Calculated properties

Crystal	Space group	Functional	Elastic stiffness coefficient c33 [GPa]	Elastic stiffness coefficient c44 [GPa]	Hill-averaged Poisson ratio	Polycrystalline P-wave velocity [km s⁻¹]	Polycrystalline transverse sound velocity [km s⁻¹]	Debye temperature from elastic wave velocities [K]
Ni12AlP3	P4/mmm	DFT-PBEsol	324.1	107.9	0.319	6.533	3.366	514.1